{"formula": "Au2CdGa2S8Zn3", "sg": "P1, No. 1", "xc": "DFT (r2SCAN)", "formation energy from the elements [eV per atom]": -0.69}
{"formula": "O8RbS2Sc", "sg": "P-3m1, No. 164", "case": "(0001) face", "xc": "r2SCAN+rVV10", "remark": "may be polar", "specific surface energy [J m⁻²]": 1.08}
{"formula": "Nb5Se4", "sg": "I4/m, No. 87", "xc": "r2SCAN+rVV10", "current spin polarization P (majority minus minority) [%]": 0.00, "square root of the Fermi-surface average of v_F² [10⁵ m/s]": 3.55, "smallest unscreened plasma frequency for any polarisation direction [eV]": 2.80, "electron mean free path–resistivity product λρ_0 [10⁻¹⁶ Ω m²]": 20.6, "product of bulk resistivity and mean free path along the most favourable axis [10⁻¹⁶ Ω m²]": 14.9, "ρλ along the worst axis [10⁻¹⁶ Ω m²]": 25.6}
{"formula": "Ba2S4Sn", "sg": "P21/c, No. 14", "xc": "DFT (r2SCAN)", "electronic dielectric permittivity ε_el (r2SCAN meta-GGA)": 4.86}